Computed values

Calculations on MnFe6Ge (space group P-6m2) (+3.6% uniaxial strain along [11-20], other dimensions held) with r2SCAN yield a spin polarisation in the vicinity of the Fermi level of -38.05 %, a largest atomic spin magnetic moment of 3.618 Bohr magnetons, an energy difference ΔE with respect to the unstrained lattice of -30.51 meV per atom and a σ (uniaxial, tension positive) of 4.571 GPa.

With PBEsol, we obtain for D019 GaFe$_{3}$ (space group P6$_{3}$/mmc) (UUD spin structure) a spin polarisation in the vicinity of the Fermi level of 5.18 % and an energy difference E − E(ferromagnetic start) of 198.1 meV per Fe atom.

With r2SCAN-L, we obtain for VSnNb$_{2}$S$_{8}$ (space group Pmm2) (remark: doubtful) a spin polarisation in the vicinity of the Fermi level of -16.10 %.

With HSE03, we obtain for AlCu$_{4}$Ni$_{2}$ (space group R3m) ((0001) biaxial strain, ε = -1.6%) (remark: doubtful) a spin polarisation in the vicinity of the Fermi level of -16.33 %.

With r2SCAN, we obtain for BiMnO (space group R-3m) (remark: doubtful) a spin polarisation in the vicinity of the Fermi level of 50.11 %.

With HSE06, we obtain for Cu$_{3}$Ni$_{2}$ (space group Immm) ((100) biaxial strain, ε = -1%) (remark: doubtful) a spin polarisation in the vicinity of the Fermi level of -21.53 %, an energy difference ΔE with respect to the unstrained lattice of 1.417 meV per atom and a mean biaxial stress (tension positive) of -2.213 GPa.

Calculations on Pt$_{7}$Co (space group Fm-3m) (+2% biaxial (001) strain at constant perpendicular cell length) with HISS yield a spin polarisation in the vicinity of the Fermi level of -38.87 % and a largest atomic spin magnetic moment of 2.581 Bohr magnetons.

Calculations on VKCs$_{2}$I$_{6}$ (space group Fm-3m) with r2SCAN yield a spin polarisation in the vicinity of the Fermi level of 98.58 % and a largest atomic spin magnetic moment of 2.046 Bohr magnetons.

Calculations on PbCo$_{2}$Mn (space group Fm-3m) (ε_[001] = +1.5%, uniaxial) with PBEsol (remark: doubtful) yield a spin polarisation in the vicinity of the Fermi level of 46.16 %.

Calculations on RhFe$_{3}$Hf$_{4}$ (space group P4/mmm) with vdW-DF-cx (remark: doubtful) yield a spin polarisation in the vicinity of the Fermi level of 49.38 %.

With r2SCAN+rVV10, we obtain for MoTi$_{2}$Te$_{6}$ (space group C2/m) a spin polarisation in the vicinity of the Fermi level of -3.12 % and a largest atomic spin magnetic moment of 1.323 Bohr magnetons.

Calculations on Ti4NbCo5 (space group P4/mmm) (at 4 GPa) with rMS-RPBEl yield a spin polarisation in the vicinity of the Fermi level of 30.41 %.